Calculated properties

Q: What does DFT-LDA give for NbMnFeSn in F-43m?
A: The V/N is 13.6 Å^3/atom.